Co3Pt2O7 in P3
functional: r2SCAN meta-GGA
energy above the convex hull of competing phases: 87 meV per atom
cohesive energy (E_coh): 4.77 eV per atom
N(EF): 0.23 per eV per atom

TbTiVN4 in Pnma
functional: r2SCAN meta-GGA
volume per atom: 13 Å3/atom